DFT results

crystal & case & theory & lowest q = 0 optical phonon frequency ν_opt (minus sign if imaginary) [1/cm] \\
\hline
β1-trinickel silicide & (001) in-plane biaxial strain of +2%, no out-of-plane cell relaxation & AM05 & 193.2 \\